DFT results

Formula  Symmetry  Theory  Bulk modulus [GPa]
Sr3BAsO3  P6_3/mmc, no. 194  PBEsol  59
Ti2ZrLuP2  I4mm, no. 107  r2SCAN  136
GaTlLi2Te4  I-4, no. 82  PET-OMAD-S+D3(BJ) (machine-learned potential)  31
SnPb3Se2Te2  R3m, no. 160  PBEsol  49
Ag2SrSiS4  I222, no. 23  PET-OMat-S (machine-learned potential)  43
LiNaSe  P4/nmm, no. 129  LDA  35
W2SrO6  C2/m, no. 12  HISS+SOC  118
ordered GaTe0.75Se0.25  Pm, no. 6  rVV10  27
Cs2KCl3  P-3m1  PET-MAD-S 1.6 (machine-learned potential)  15
VAg2BaS4  I222, no. 23  PET-OMat-S (machine-learned potential)  38
In3Al2P3Sb2  Imm2  MACE-MPA-0 (machine-learned potential)  62
InHf5  P-62m, no. 189  PET-OMat-S (machine-learned potential)  106